When the InSbSnS (11$\bar{2}$0) surface in No. 160 (thickness t = 9.5 Å) is calculated with optB86b-vdW, the ionization energy is 4.76 eV.

When a (11$\bar{2}$0) slab of Li$_{2}$S (dilithium sulfide) in No. 194 (thickness t = 9.7 Å) is calculated with LDA, the ionization energy is 5.24 eV.

When the ordered Ga$_{0.6}$Al$_{0.4}$P$_{0.8}$Sb$_{0.2}$ (010) surface in No. 8 (thickness t = 5.9 Å) is calculated with HISS, the ionization energy is 6.01 eV.

We ran mTASK on a two-dimensional structure of ordered HfS$_{0.5}$Se$_{1.5}$ in No. 31 (2 monolayers) (remark: doubtful) and found that its ionization energy is 5.97 eV.

When the CdPb$_{2}$SSe$_{2}$ (100) surface in No. 107 (thickness t = 8.4 Å) is calculated with r²SCAN+SOC, the ionization energy is 5.06 eV.

We ran PBEsol+U on the CrInScF$_{6}$ (100) surface in No. 5 (thickness t = 11.6 Å) and found that its ionization energy is 5.91 eV.

When the Tl$_{5}$LaS$_{4}$ (110) surface in No. 12 (thickness t = 8.1 Å) is calculated with r2SCAN, the ionization energy is 5.18 eV.

We ran HISS on the NiRb$_{2}$Cl$_{5}$ (100) surface in No. 107 (thickness t = 14.1 Å) and found that its ionization energy is 8.08 eV.

When a (110) slab of LiMgN (lithium magnesium nitride) in No. 216 (thickness t = 8.8 Å) is calculated with HSE06, the ionization energy is 4.61 eV.

We ran HSE06 on a two-dimensional structure of AgAuCl$_{4}$ (silver tetrachloroaurate) and found that its ionization energy is 7.80 eV.

When the TlMgCsTe$_{2}$ (010) surface in No. 12 (thickness t = 7.0 Å) is calculated with HSE06, the ionization energy is 4.41 eV.

We ran HISS on the MgCaSb (100) surface in No. 139 (thickness t = 8.8 Å) and found that its ionization energy is 3.74 eV.

When the (110) surface of CaYIr in F-43m (16.6 Å film) is calculated with optB86b-vdW, the ionization energy is 3.24 eV.

When the VRb$_{2}$Cl$_{3}$F (100) surface in No. 71 (thickness t = 10.5 Å) is calculated with r²SCAN+D3(BJ)-ATM (remark: not the ground state), the ionization energy is 2.76 eV.

We ran PBEsol on the PdCsCl$_{3}$ (010) surface in No. 72 (thickness t = 13.6 Å) and found that its ionization energy is 5.49 eV.

We ran EV93 on a film, in (11$\bar{2}$0) orientation, of InCdTlBr$_{6}$ (~10 Å thick, outermost Br replaced by I) and found that its ionization energy is 6.27 eV.

When a (110) slab of CsO (caesium peroxide) in No. 64 (thickness t = 10.6 Å) is calculated with MS1, the ionization energy is 1.85 eV.

When the ZnKP (11$\bar{2}$0) surface in No. 187 (thickness t = 6.0 Å) is calculated with r2SCAN, the ionization energy is 3.86 eV.

When the TiZnBaSe$_{4}$ (101) surface in No. 125 (thickness t = 9.6 Å) is calculated with r2SCAN, the ionization energy is 5.35 eV.

We ran MS-B86bl on a two-dimensional structure of ordered CrSeCl$_{0.5}$I$_{0.5}$ in No. 25 (1 monolayer) (remark: doubtful) and found that its ionization energy is 6.12 eV.

We ran HSE06 on the ordered Hf$_{0.5}$Zr$_{0.5}$SnS$_{4}$ (100) surface in No. 119 (thickness t = 4.2 Å) and found that its ionization energy is 6.41 eV.

We ran revTPSS on the ordered MgSe$_{0.5}$Te$_{0.5}$ (11$\bar{2}$0) surface in No. 160 (thickness t = 6.6 Å) and found that its ionization energy is 5.75 eV.

When the (101) surface of rutile SnO2 in P42/mnm (8.0 Å film) is calculated with HSEsol, the ionization energy is 8.31 eV. In experiments on SnO2 (P42/mnm), the ionisation energy is 7.9 eV (valence band maximum relative to vacuum).

When a two-dimensional structure of La$_{2}$GeI$_{2}$ in No. 166 (1 monolayer) is calculated with LDA, the ionization energy is 5.10 eV.

When the CdCaCs$_{2}$I$_{6}$ (10$\bar{1}$0) surface in No. 164 (thickness t = 14.3 Å) is calculated with r²SCAN+D4, the ionization energy is 5.72 eV.

We ran r2SCAN on the Cs$_{2}$SeF$_{4}$Cl$_{2}$ (101) surface in No. 87 (thickness t = 11.6 Å) and found that its ionization energy is 6.15 eV.

When the CuLaMgP$_{2}$ (11$\bar{2}$0) surface in No. 156 (thickness t = 8.2 Å) is calculated with mBEEF, the ionization energy is 3.99 eV.

We ran PBEsol on a (010) slab of ZnTe (zinc telluride) in No. 59 (thickness t = 6.6 Å) and found that its ionization energy is 5.27 eV. Measurements on ZnTe (cubic) find an ionisation energy of 5.76 eV (298 K, photoelectric threshold).

We ran r2SCAN on the NbVO$_{4}$ (001) surface in No. 88 (thickness t = 7.6 Å) and found that its ionization energy is 5.06 eV.

We ran r2SCAN on the Zn$_{2}$CdS$_{3}$ (10$\bar{1}$0) surface in No. 157 (thickness t = 11.7 Å) and found that its ionization energy is 6.23 eV.

We ran PBEsol on a film, in (100) orientation, of MgBaAsF (film thickness ~11 Å, plane indexed on the ordered lattice, Bi replacing the outermost As atoms) and found that its ionization energy is 3.16 eV.

We ran PBEsol on the ordered Mg$_{0.4}$Zn$_{0.6}$S$_{0.2}$Se$_{0.8}$ (010) surface in No. 8 (thickness t = 4.0 Å) and found that its ionization energy is 6.07 eV.